Calculated properties

Q: What does DFT (PBEsol) give for GaAl5N3As3 (P3m1) (remark: without LO-TO splitting)?
A: The highest phonon wavenumber at q = 0 (without LO–TO splitting) is 706 cm-1.

Task: estimate the DFT (PBEsol) result for Ti5WSb2 (P-4m2).
Answer: crystallographic density D_x 8.235 g/cc, nearest-neighbor distance averaged over all atoms 2.611 Å, unit cell dimension a 5.097 Å, unit-cell edge length c 5.175 Å and average nearest-neighbor distance at the 14-coordinate W site 2.963 Å

Q: What does MS0 give for AgNCO (P21/m)?
A: The computed smallest valence-to-conduction band gap at the same k-point is 3.355 eV.

Q: What does OFR2 give for Pb₂TeSe₆ (C2/m) (remark: doubtful)?
A: The density of states within about 0.2 eV of the Fermi energy is 0.181 states/eV per atom.

Task: estimate the DFT (r2SCAN) result for SrCaSSe (R3m).
Answer: min. optical phonon freq. at Γ (imag. as negative) 120.2 cm-1, mean clamped-ion dielectric constant 4.676, polarization-averaged long-wavelength refractive index 2.162 and Δn (n_e − n_o) -0.001

Q: What does hybrid DFT (HSE06) give for Ta₂Al₃ (C2/m)?
A: The computed VBM–CBM gap is 0.00 eV.

Q: What does DFT (PBEsol) give for CsGeSb (P3m1) (remark: doubtful)?
A: The static dielectric constant is 25.5.

Q: What does HISS give for CaScTaCu₂ (I4̄m2) (remark: doubtful: it relaxed to a cell whose proportions differ from the given one's by over 8%)?
A: The computed VBM–CBM gap is 0.00 eV.

Task: estimate the SevenNet-0 (machine-learned potential) result for Zr₂VN₃ (Amm2).
Answer: heat of formation -1.15 eV atom⁻¹

Q: What does hybrid DFT (HSE06) give for Al₈Ge (I4/mmm)?
A: The density of states within about 0.2 eV of the Fermi energy is 0.345 states/eV per atom.

Task: estimate the r2SCAN0 result for BaSbH (R3m).
Answer: computed smallest valence-to-conduction band gap at the same k-point 2.498 eV

Q: What does hybrid DFT (HSE06) give for Sr2PbO4-type Cd₂SnO₄ (+2.4% equibiaxial strain in (100))?
A: The computed VBM–CBM gap is 1.98 eV.

Task: estimate the PET-OMat-S (machine-learned potential) result for In₂GaB₆ (R3̄m).
Answer: heat of formation 0.52 eV atom⁻¹

Task: estimate the DFT (r2SCAN) result for Mg₂Be₄S₃Se₃ (P3m1).
Answer: hole eff. mass (directional harmonic avg.) 0.567 m_e

Q: What does DFT-LDA give for MnAu₅ (Cmmm)?
A: The total magnetic moment per atom is 0.71 μ_B/atom.

Task: estimate the PBE0 result for Al2CO (R-3m) (+0.75% biaxial strain in the (10-10) plane).
Answer: computed smallest valence-to-conduction band gap at the same k-point 2.366 eV